Computed values

amorphous H12Si108 (a-Si:H, 10 at.% H), reaction Si-Si + HCl → Si-Cl + H-Si of one molecule with one Si-Si bond, at one 2.41 Å bond picked as typical, with the attacked Si bonded to 4 Si, and the leaving Si to 4 Si at angles of 90°, 107° and 118° to the bond, before the molecule comes by r2SCAN+rVV10 (remark: a learned potential made the glass) -> Bader charge of the attacked Si 0.05 e, Bader charge of the leaving Si -0.01 e
amorphous SiO2 (densified), reaction Si-O + NH3 → Si-NH2 + H-O of one molecule with one Si-O bond, at one 1.62 Å bond picked as typical, with the attacked Si bonded to 4 O, and the leaving O to 2 Si at an angle of 125° to the bond, before the molecule comes by r2SCAN+rVV10 (remark: the glass is a bond-switching model) -> Bader charge of the attacked Si 3.27 e, Bader charge of the leaving O -1.62 e